[r2SCAN+rVV10] fluorinated monoclinic ZrO2(-111), with 18.0 F per nm², ligand transfer F* + Hhfac → hfac* + HF, which hands hfac to a top Zr atom (originally bonded to 5 F and 3 O), 1.33 nm² cell (remark: the starting site has a lower form; the surface is metastable, as it has a lower form): Bader charge of the reacting Zr atom at the transition state = 2.79 e, Bader charge of the reacting F atom at the transition state = -0.75 e, Bader charge of the reacting H atom at the transition state = 0.77 e